Crystal & Space group & Method & Remark & Result \\
\hline
ZrSn$_2$SiO$_8$ & Cmm2, No. 35 & LDA & - & hole effective mass m$_h$* harmonically averaged over directions 1.698 m_0 \\
MgCdZn$_2$Te$_3$S & Cm, No. 8 & GGA-PBEsol & - & hole effective mass m$_h$* harmonically averaged over directions 0.218 m_0; G$_{Hill}$ 18.28 GPa; E$_{VRH}$ 48.60 GPa; highest Γ-point phonon frequency of the simulation cell 305.1 cm⁻¹; enthalpy of mixing ΔH$_{mix}$ from the Cm end members MgCdZn$_2$S$_4$ and MgCdZn$_2$Te$_4$ 38.02 meV/atom; VRH Poisson's ratio 0.329 \\
Rb$_2$AuAgS$_2$ & C2/m, No. 12 & GGA-PBEsol & doubtful & hole effective mass m$_h$* harmonically averaged over directions 0.426 m_0 \\
CsSiS$_3$ & P$\bar{1}$, No. 2 & r²SCAN & doubtful & hole effective mass m$_h$* harmonically averaged over directions 1.530 m_0 \\
RaHfO$_3$ & Pm$\bar{3}$m, No. 221 & r²SCAN & doubtful: two programs disagree under PBEsol & hole effective mass m$_h$* harmonically averaged over directions 1.378 m_0 \\
CsKPdCl$_4$ & Pmmm, No. 47 & WC & doubtful & hole effective mass m$_h$* harmonically averaged over directions 4.259 m_0 \\
SrSc$_2$O$_4$ & C2/m, No. 12 & r²SCAN+D3(BJ) & doubtful & hole effective mass m$_h$* harmonically averaged over directions 3.054 m_0 \\
Sc3In2N5 & Immm & LDA & - & hole effective mass m$_h$* harmonically averaged over directions 0.439 m_0 \\
RbMgCuSe2 & Cmme & LDA & doubtful & hole effective mass m$_h$* harmonically averaged over directions 1.200 m_0 \\
InGa$_5$PSb$_5$ & Pmm2, No. 25 & r²SCAN & doubtful: the gap is so narrow that the bands may be inverted & hole effective mass m$_h$* harmonically averaged over directions 0.056 m_0 \\
InAlS$_2$ & Cm, No. 8 & LDA & - & hole effective mass m$_h$* harmonically averaged over directions 0.288 m_0; G$_{Hill}$ 18.56 GPa; E$_{VRH}$ 46.38 GPa; VRH Poisson's ratio 0.249; aggregate compressional wave velocity V$_P$ 3.826 km/s \\
InGa$_3$Al$_2$N$_6$ & P$\bar{4}$m2, No. 115 & GGA-PBEsol & doubtful & hole effective mass m$_h$* harmonically averaged over directions 0.515 m_0 \\